With r2SCAN, from the optical spectrum, we obtain for Sc4SeS4 [I4/m] (wavelength: 633, thickness: 10) a Drude plasma frequency of 3.60 eV.